Calculated properties

Compound, Symmetry, Method, Mean electron effective mass [m_e]
CaAg2SnTe4, I-42m, DFT-r2SCAN, 0.19
Cu2K2SeS, C2/m, DFT-r2SCAN, 0.16
CdAgAsS4, I-4, DFT-PBEsol, 0.19
Zn2MgSrH4F4, Cmmm, GLLB-SC, 0.46